DFT results

compound & space group & system & method & remark & result \\
\hline
B2NP & P-4m2 & -1.2% biaxial strain in the (110) plane & DFT (r2SCAN) & - & calculated bandgap 1.38 eV \\
rhombohedral Y2TeSe & R3m, #160 & -1.5% uniaxial strain along [11-20] & hybrid DFT (HSE06) & - & calculated bandgap 0.00 eV \\
tetragonal Ba2Mg2As2O & I4/mmm, #139 & - & DFT-PBEsol & - & formation enthalpy -1.46 eV/atom \\
tetragonal BaCuSn intermetallic & P4/nmm, #129 & - & DFT (r2SCAN) & - & formation enthalpy -0.43 eV/atom \\
rhombohedral CaZrO3 (calcium zirconium oxide) & R3c, #161 & - & DFT (r2SCAN) & - & electron effective mass 1.95 m₀ \\
monoclinic C2ZnN2S2 & P2_1/c, #14 & - & r2SCAN+D3(BJ) & - & ⟨d⟩ from the Zn site to its 2 NNs 1.927 Å \\
Li2BaSnO4 & I-42m & - & DFT (r2SCAN) & - & unit-cell edge length a 5.541 Å; lattice constant c 7.306 Å; theoretical density 4.943 g/cc; average distance from each atom to its closest neighbor 2.083 Å; avg. distance from Li to its 4 NNs 2.098 Å \\
monoclinic Ga3BNSb3 & Cm, #8 & - & DFT (r2SCAN) & - & atomic volume 21.9 A^3/atom \\
RbK5P2 & P3m1 & - & hybrid DFT (HSE06) & without LO-TO splitting & highest optical phonon frequency at Γ 173 cm⁻¹ \\
SnCuGe & F-43m & - & SOGGA & - & bulk modulus 88 GPa \\
tetragonal Ir5Rh3 intermetallic & P4/mmm, #123 & - & HISS & - & DOS within ~0.2 eV of EF 0.677 states/eV per atom \\
cubic TiCr2 intermetallic & Fd-3m, #227 & +3% biaxial strain in the (001) plane & MACE-MPA-0 (machine-learned potential) & without LO-TO splitting & highest optical phonon frequency at Γ 353 cm⁻¹ \\
tetragonal HfSc3Ga4Sb4 (hafnium scandium gallium antimonide) & I4mm, #107 & - & r2SCAN+rVV10 & - & formation enthalpy -0.54 eV/atom \\
PbO2 & I4/m & -3% uniaxial strain along [110] & DFT-PBEsol & - & strain energy 1.447 meV atom⁻¹; σ (uniaxial, tension positive) -0.896 GPa \\
monoclinic NiPt2Cu2Ga intermetallic & P2/m, #10 & - & PBEsol+DMFT & - & largest persistent d-electron local moment in the paramagnet 0.144 μB; maximum equal-time d-shell moment 0.995 μB; quasi-particle mass in units of the bare band mass 1.258 \\
Al3P2As & Pmn21 & - & DFT-PBEsol & - & calculated minimum direct band gap 1.175 eV \\